Simulation summary

formula  system  method  remark  activation barrier (from the adsorbed state) [eV]  transition-state energy (relative to the separated reactants) [eV]  reverse barrier (from an intermediate) [eV]  overall barrier (largest rise from any state to a later one, desorption included) [eV]
OH-functionalized amorphous SiO$_2$ at 4.1 OH/nm²  etch step (*O)SiF3 + FNO(g) → *ONO + SiF4(g) (FNO breaking the last Si-O back bond; once the site has reacted with 2 HF), surface Si with pre-reaction bonds to F of 1.56, 1.57 and 1.57 Å and to O of 1.60 Å, of which the 1.60 Å one breaks, lateral cell area 1.45 nm²  r2SCAN+rVV10  this method missed its lab check on barriers; a lower path may exist; one patch of a glass that a learned potential made; one site of one small amorphous model; the surface is metastable, as it has a lower form  0.35  -0.10  0.41  0.54